First-principles data

compound	case	functional	remark	adsorption energy before reaction (negative if bound) [eV]	reaction energy (from the separated reactants to the product) [eV]
Si(110), with one H on each top Si atom	etch step (*Si)(*SiH)SiF2 + H2O(g) → (*SiH)SiF2(OH) + *SiH (H2O breaking the Si-Si back bond; once the site has reacted with 1 HF), 1.25 nm² cell	RPBE//r²SCAN+rVV10	not checked against measurements	0.01	-1.37